At the HISS level, the (100) surface of InGa3 in I4/mmm (4.1 Å film) (remark: doubtful) shows an electron work function of 4.1 eV.
According to LDA, a (001)-oriented tetragonal Zr-Bi compound ZrBi surface in P4/nmm (slab thickness = 18.8 Å) has an electron work function of 4.6 eV.
According to HISS, a (110)-oriented tetragonal Cu-Al compound Cu5Al4 surface in I4/mmm (slab thickness = 11.1 Å) (remark: doubtful: the k-mesh, or the interpolation on it, may be too coarse) has an electron work function of 4.5 eV.
At the HSE06 level, a (110)-oriented surface of monoclinic iron nickel phosphide (FeNi3P2) in C2/c (slab thickness = 13.5 Å) shows an electron work function of 4.7 eV.
According to BEEF-vdW, a (110)-oriented surface of tetragonal zirconium nitride (Zr2N) in I4_1/amd (slab thickness = 7.9 Å) has an electron work function of 3.4 eV.
At the r2SCAN level, the (10-10) surface of Sc2C in P-3m1 (8.5 Å film) shows an electron work function of 2.8 eV.
At the vdW-DF-cx level, a (10-10)-oriented surface of trigonal magnesium yttrium nickel silicide (MgYNi2Si2) in P-3m1 (slab thickness = 13.9 Å) shows an electron work function of 4.4 eV.
At the WC level, a (001)-oriented triclinic Au-Ag-In compound Au3Ag2In2 surface in P-1 (slab thickness = 19.8 Å) shows an electron work function of 4.0 eV.
At the PBEsol level, a (110)-oriented orthorhombic Zr-Ni-In compound Zr2Ni2In surface in Cmmm (slab thickness = 7.5 Å) shows an electron work function of 3.7 eV.
At the optB88-vdW level, a (100)-oriented surface of tetragonal palladium copper arsenide (Pd7CuAs2) in I4/mmm (slab thickness = 7.9 Å) shows an electron work function of 4.7 eV.
At the TM level, a (11-20)-oriented surface of hexagonal barium palladium arsenide (BaPdAs) in P-6m2 (slab thickness = 8.6 Å) shows an electron work function of 3.2 eV.
At the PBEsol level, the (11-20) surface of ScZrCu4Ga2 in P-6m2 (10.4 Å film) shows an electron work function of 4.5 eV.
According to HSE06, a (001)-oriented monoclinic Ta-Ni-Cu compound TaNi6Cu5 surface in P2/m (slab thickness = 6.1 Å) has an electron work function of 4.6 eV.
According to HSE06, a (010)-oriented surface of orthorhombic scandium nickel arsenide (Sc2NiAs) in Amm2 (slab thickness = 3.7 Å) has an electron work function of 3.3 eV.
According to HSE06, a two-dimensional (2D) nanosheet of orthorhombic Mo2 S3 Te1 in Pmc2_1 (number of layers: 3) (remark: doubtful) has an electron work function of 6.4 eV.
According to r2SCAN, a (010)-oriented surface of orthorhombic manganese cobalt boride (MnCoB2) in Pmc2_1 (slab thickness = 11.9 Å) has an electron work function of 4.1 eV.
At the PBEsol level, a (001)-oriented orthorhombic Au-In compound AuIn surface in Cmcm (slab thickness = 6.4 Å) shows an electron work function of 4.4 eV.
At the PBEsol level, a (101)-oriented tetragonal Ca-Pd-Ag compound Ca5PdAg4 surface in P4/mmm (slab thickness = 14.1 Å) shows an electron work function of 3.3 eV.
At the HSE06 level, the (100) surface of Mg2LaPt2 in I4/mmm (6.1 Å film) (remark: doubtful) shows an electron work function of 3.5 eV.
At the r2SCAN level, the (11-20) surface of ScHf2Zr4 in R-3m (4.8 Å film) shows an electron work function of 3.1 eV.
At the LDA level, a (100)-oriented surface of tetragonal gold gallium tin antimonide (Au4GaSnSb2) in I4/mmm (slab thickness = 11.2 Å) shows an electron work function of 4.8 eV.
At the PBEsol level, the (110) surface of Ti2MoAu in P4/mmm (6.8 Å film) shows an electron work function of 4.5 eV.
According to r2SCAN, a (100)-oriented monoclinic Mo-Ag compound Mo5Ag surface in C2/m (slab thickness = 7.7 Å) has an electron work function of 3.9 eV.
At the HSE06 level, N on the C site in a sheet of C1 Nb2 Se2 (1 of 9 replaced) (remark: doubtful: the cells may differ in a second way, such as a distortion that only some of them made, so their differences needn't come from the stated change) shows an electron work function of 5.1 eV.